Calculated properties

formula	symmetry	functional	remark	ratio of bulk modulus to shear modulus	speed of sound (longitudinal) [km s⁻¹]	transverse sound velocity [km s⁻¹]	mean acoustic wave velocity [km s⁻¹]	Debye temperature [K]	minimum lattice thermal conductivity κ_min [W/mK]
Ru2MgP2	I4/mmm	r2SCAN meta-GGA	metallic, and in good metals electrons carry most of the heat	2.35	6.47	3.37	3.77	458	1.2